formula, symmetry, method, mean atomic volume [Å^3/atom]
FeCoNi, I4mm, PET-OMat-S (machine-learned potential), 11.1